Computed values

At the RPBE level, the (110) surface of Ti3Co2NiSi3 (Amm2) (6.9 Å film) shows a DOS within ~0.2 eV of EF of 0.852 states/eV per atom.